Simulation summary

compound	symmetry	method	volume [A^3/atom]
trigonal ZrPtSe3Te	P3m1, no. 156	rVV10	25.2